Simulation summary

We ran r²SCAN+U on Li5Ni2O2F5 (I4/mmm) and found that its phonon mean free path at 50% cumulative lattice thermal conductivity at 300 K (BTE, r2SCAN+U) is 15.9 nm and its Γ$_{4ph}$/Γ$_{total}$ of heat-carrying phonons at 300 K (r2SCAN+U, BTE) is 16.0 %.